Ge7Si2C3 [No. 156] / PET-OMAD-S (machine-learned potential) (remark: without LO-TO splitting) / highest optical phonon frequency at Γ: 687 1/cm
Y5NiS4 [No. 87] / DFT-PBEsol (remark: without LO-TO splitting) / highest optical phonon frequency at Γ: 287 1/cm
Cr2HfVN4 [R3m] / DFT-PBEsol / density of states within about 0.2 eV of the Fermi energy: 0.575 states/eV per atom / spin polarization near EF: 20.14 % / largest single-site spin moment (m_max): 2.349 μ_B
Sn2GeSiN4 [I-42m] / DFT-PBEsol / density of states within about 0.2 eV of the Fermi energy: 0.352 states/eV per atom
VW5Sn2 [P-4m2] / TM / density of states within about 0.2 eV of the Fermi energy: 0.551 states/eV per atom
MnIr2Al4 [No. 166] / DFT-PBEsol / magnetic moment: 0.44 μB/atom
EuCo4P3 [No. 123] / DFT-r2SCAN / lowest zone-center optical phonon frequency (negative if imaginary): 91.95 1/cm
Ta2MoCo9 [No. 160] / DFT-PBEsol / volume: 11.4 A^3/atom
Mn8Ga [No. 139] / MACE-MPA-0 (machine-learned potential) / volume: 11.6 A^3/atom
Ta12CoRh3 [No. 202] / PET-OMat-S (machine-learned potential) / longitudinal wave speed cL in a polycrystal: 4.515 km/s / transverse wave speed cT in a polycrystalline solid: 2.312 km/s / ΘD (elastic): 299.7 K
Zn2InSb2 [I4/mmm], +2.4% biaxial strain in the (110) plane / LDA (VWN) / density of states within about 0.2 eV of the Fermi energy: 0.325 states/eV per atom
Ni3AgInBi [No. 187] / DFT-PBEsol / volume: 15.9 A^3/atom